Computed values

According to LDA, a neutral Fe vacancy defect in Zr2Fe (space group No. 140) (24-atom cell) has a density of states within about 0.4 eV of the Fermi level of 1.182 states/eV per atom. At the LDA level, a RbFeMo2O8(10-10) slab (space group No. 164) (9.7 Å film) shows a surface energy of 1.81 J/m². According to LDA, Sb substituting for Sn in GeSiCSn (space group P3m1) (1 in 9) has a density of states within about 0.4 eV of the Fermi level of 0.130 states/eV per atom. At the r2SCAN+SOC level, Sb substituting for Si (next to 2 Co and 2 Ni) in CoNi2Si6 (space group Immm) (1 in 24) shows a density of states within about 0.4 eV of the Fermi level of 0.167 states/eV per atom. According to PET-OMAD-S (machine-learned potential), Se substituting for S (site 5 of 6) in HgZn2S3 (space group P3m1) (1 in 18) has a substitution energy of 0.26 eV. At the PBEsol level, SrPbNb2O6 (space group No. 225) shows a bulk modulus of 193 GPa. At the PBE level, Bi substituting for Ge in a sheet of GeSe2 (1 in 12) shows a work function of 5.70 eV. At the PBE level, a HfZrCN(11-20) slab (space group No. 156) (8.0 Å film) shows a work function of 3.50 eV. According to PBEsol, Cs4Na3LiSi2O8 (space group No. 1) has a mean electron effective mass of 0.40 electron masses. At the PBE level, InPbAl4 (space group No. 10) shows a density of states within about 0.4 eV of the Fermi level of 0.474 states/eV per atom and an energy of mixing from InAl2 and PbAl2 in the P-3m1 structure of 9.797 meV/atom. At the PBE+D3(BJ) level, Al6Se5S (space group No. 8) shows a lattice constant a of 16.34 Å, a lattice constant b of 3.703 Å and a lattice constant c of 11.78 Å. At the PBE level, a neutral Ta vacancy defect in LiNbO3-type LiTaO3 (40-atom cell) shows a net spin moment of the cell of 5 μB and a largest spin moment on one atom of 0.847 μB. At the PBEsol level, an OsS2(100) slab (space group No. 58) (18.0 Å film) shows a surface energy of 2.35 J/m². At the r2SCAN level, a GaAlS3(100) slab (space group No. 12) (22.7 Å film) (remark: doubtful: it includes the strain energy of another functional's geometry) shows a surface energy of 0.13 J/m². At the PET-OMAD-S (machine-learned potential) level, La3TeS2 (space group No. 139) shows an elastic constant C44 of 1.14 GPa, a highest zone-centre vibration of the computed cell of 233.6 cm⁻¹, a Poisson's ratio (Hill average) of 0.374, a longitudinal speed of sound in a polycrystal of 3.608 km/s, a transverse speed of sound in a polycrystal of 1.618 km/s and an elastic Debye temperature of 180.3 K. According to PBEsol, an ordered Ga0.5Sc0.5N(11-20) slab (space group No. 160) (5.0 Å film) has a calculated band gap of 1.19 eV. At the PBEsol level, Sn on the Si site in TiGeSi (space group No. 22) (1 in 12) shows a density of states within about 0.4 eV of the Fermi level of 0.381 states/eV per atom. At the PBEsol level, BAlAsSb (space group R3m) shows a calculated smallest direct gap of 1.161 eV. At the LDA level, a sheet of WSSe (space group P-3m1) (4 layers) shows a mean electron effective mass of 0.56 electron masses. At the PBEsol level, Ni on the Li site in LiBiCl6 (space group No. 148) (1 in 4) shows a lattice constant a of 6.257 Å, a lattice constant c of 17.03 Å, a mean distance from the doped site to its 6 nearest neighbours of 2.303 Å and a change in volume per atom of -1.918 %. At the PBE level, an isolated sheet of FeS shows a work function of 4.86 eV. According to r2SCAN+SOC, N on the O site (next to 2 Nb) in SrTaNb2O6 (space group No. 38) (1 in 18) (remark: doubtful: the average over energy may be far from the value at the Fermi level itself, and can even change the other way) has a density of states within about 0.4 eV of the Fermi level of 0.287 states/eV per atom. According to PBEsol, a WRh3(0001) slab (space group No. 194) (8.7 Å film) has a density of states within about 0.2 eV of the Fermi level of 1.108 states/eV per atom. According to PBEsol, GaAlSbP (space group Cm) has a hole mass (harmonic mean over directions) of 0.162 m_e and an energy of mixing from GaAlP2 and GaAlSb2 in the Cm structure of 60.17 meV/atom.